DFT results

According to GGA-PBEsol, the band of the bend of OH bonded to two Al (mixed with the bend of OH bonded to two Al and Ti; the 2nd highest in wavenumber of 3 such; one mode per cell) at the reacting site after the step O-SiMe3* + TiCl4 → O-TiCl3* + SiMe3Cl (earlier: SiMe3(NMe2) binds at O-H and loses NMe2 as HNMe2) on hydroxyl-terminated α-Al₂O₃(0001) (15.3 μ-OH/nm²) (simulation cell of 1.4 nm²) (remark: such values missed their lab check in r2SCAN+rVV10; the product may have lower forms; less sure, as it couples to atoms that were held) has a harmonic wavenumber of 818 cm-1. At the rev-vdW-DF2 level, the band of the O-H stretch of weakly hydrogen-bonded OH bonded to Hf and two La (one mode per cell) at the reacting site before the step O-HfCl3* + H2O → O-HfCl2(OH)* + HCl (earlier: HfCl4 binds at O-H and loses Cl as HCl) on hydroxyl-covered (0001) facet of hexagonal-phase La₂O₃ (10.0 OH/nm²) (simulation cell of 1.2 nm²) (remark: such values missed their lab check in r2SCAN+rVV10; one of several forms of this termination) shows a harmonic wavenumber of 3561 cm-1. According to GGA-PBEsol, the band of the Si-N stretch of NH bonded to Hf and Si (mixed with the bend of NH bonded to Hf and Si; one mode per cell) at the reacting site after the step N-H* + HfCl4 → N-HfCl3* + HCl on NH₂/NH-terminated amorphous Si₃N₄ (4.3 NH₂/nm², 4.3 NH/nm²) (simulation cell of 1.2 nm²) (remark: such values missed their lab check in r2SCAN+rVV10; one small patch, and a learned potential made the glass; the product may have lower forms) has a harmonic wavenumber of 848 cm-1. At the rev-vdW-DF2 level, the band of the rock of CH2 bonded to C and Ru (mixed with the rock of CH3 bonded to C; twist of CH2 bonded to C and Ru; the lower in wavenumber of 2 such; one mode per cell) at the reacting site after the step Ru(dmbd)(CO)3 → Ru(dmbd)(CO)2* + CO* (dmbd = 2,3-dimethylbutadiene) on clean W(110) (simulation cell of 1.1 nm²) (remark: such values missed their lab check in r2SCAN+rVV10; the product may have lower forms) shows a harmonic wavenumber of 966 cm-1. At the r2SCAN meta-GGA level, antisite Si on the C sublattice next to antisite Si on the C sublattice (Si_C–Si_C) in 4H-SiC (4H polytype, charge 0, Cs symmetry, local vibrational mode: the 3rd highest of 5, in a phonon gap) (remark: its lab check passed, but had no case like this) shows a harmonic wavenumber of 675 cm-1 and a harmonic wavenumber (³⁰Si in place of ²⁸Si at the defect's Si) of 665 cm-1. At the GGA-PBEsol level, the band of the O-H stretch of weakly hydrogen-bonded OH bonded to Si (3 modes per cell) at the reacting site after the step O-MoCl4* + BEt3 → O-MoEtCl3* + BEt2Cl (earlier: MoCl5 binds at O-H and loses Cl as HCl) on OH-terminated α-cristobalite SiO₂(101) with 4.9 single Si-OH groups per nm² (simulation cell of 1.6 nm²) (remark: such values missed their lab check in r2SCAN+rVV10; the product may have lower forms) shows a harmonic wavenumber (intensity-weighted mean) of 3550 cm-1. According to GGA-PBEsol, the band of the symmetric Ge-B stretch of BH2 bonded to two Ge (one mode per cell) at the reacting site after the step B2H6(g) → BH3* + BH3(g) (at the two atoms of one dimer (bare Ge and bare Ge)) on otherwise H-passivated Ge(001)-(2×1) surface (simulation cell of 2.6 nm²) (remark: the product may have lower forms) has a harmonic wavenumber of 457 cm-1. According to r2SCAN+rVV10, the band of the Si-H stretch of SiH bonded to three Si (4 modes per cell) beside the reacting site before the step BCl3(g) → BCl2* + Cl* (at two bonded surface atoms (bare Si and bare Si)) on otherwise H-terminated Si(110) (simulation cell of 1.3 nm²) has a harmonic wavenumber (intensity-weighted mean) of 2144 cm-1, an anharmonic wavenumber (Morse estimate) of 2064 cm-1 and a harmonic wavenumber with D in place of H of 1542 cm-1.